First-principles data

1. Ag2NiAu [Cmmm]: MVS DOS within ~0.4 eV of EF 0.871 states/eV per atom
2. TaNb6In [Pm-3], silver replacing indium (Ag_In), 1/4 substitution: r2SCAN+SOC DOS within ~0.4 eV of EF 1.004 states/eV per atom
3. TiNb5 [Cmmm], (100) surface, 9.2 Å film: SG4 E_vac − EF 4.50 eV
4. Li2CuAsS4 [I-42m], antimony replacing sulfur (Sb_S), 1/20 substitution: r2SCANh calculated maximum bandgap in the neighbourhood of the Fermi energy 1.274 eV, calculated energy of the lowest unoccupied state relative to the highest occupied state 1.274 eV, total magnetic moment per cell 1 μ_B, largest single-site spin moment (m_max) 0.309 μ_B
5. InSb (indium antimonide) [P3m1], tin replacing antimony (Sn_Sb), 1/18 substitution: r²SCAN cell parameter a 4.620 angstrom, lattice parameter c 7.609 angstrom, average of the 4 shortest interatomic distances from the doping site 2.787 angstrom, volume change per atom -0.110 %
6. Sr2Pd5Au5 [Pmmm], indium replacing gold (In_Au) (12-fold site), 1/10 substitution: r²SCAN DOS within ~0.4 eV of EF 0.362 states/eV per atom
7. (001)-oriented Pd8Zn2As surface [Immm], 6.6 Å slab: HSE06 (remark: doubtful: it includes the strain energy of another functional's geometry) surface energy per unit area 1.32 J/m²
8. InSe, (001) film, about 9 Å thick, with Pb for the outermost In: PBEsol E_vac − EF 3.45 eV
9. AA-stacked graphite (carbon), neutral hydrogen interstitial (H_i), periodic cell with 72 atoms: TM total magnetic moment per cell 1 μ_B, largest single-site spin moment (m_max) 0.368 μ_B
10. ordered Si1.5Ge0.5C [C222], neutral carbon vacancy defect (Vac_C) (site 2 of 3), periodic cell with 24 atoms: PBEsol DOS within ~0.4 eV of EF 0.114 states/eV per atom
11. HgAlGaTe2Se2 [P1]: SCAN (remark: doubtful: it includes the strain energy of another functional's geometry) mixing energy relative to HgGa2Te2Se2 and HgAl2Te2Se2 in the P1 structure 2.671 meV per atom
12. V5Rh4Pd [P4/mmm], nickel replacing rhodium (Ni_Rh) (site 1 of 2), with 25% nickel: optB86b-vdW DOS within ~0.4 eV of EF 1.116 states/eV per atom
13. hexagonal tungsten disilicide [P6_222], magnesium replacing tungsten (Mg_W), 1/9 substitution: SevenNet-l3i5+D3(BJ) (machine-learned potential) substitutional energy 1.91 eV
14. Zr6MnSn2 [P-62m], neutral manganese-on-tin antisite (Mn_Sn), periodic cell with 27 atoms: LAK (remark: doubtful: the cells may be in different spin or electronic states, so their differences needn't come from the stated change) DOS within ~0.4 eV of EF 0.886 states/eV per atom, electron spin polarization in an energy window around EF 1.85 %, total magnetic moment per cell 8.305 μ_B
15. LaAt3 [Cmcm], sheet, 2 layers: HSE06+D3(BJ) ionisation energy 5.92 eV
16. Cu4MnSi2S7 [P1]: HLE17 largest single-site spin moment (m_max) 4.453 μ_B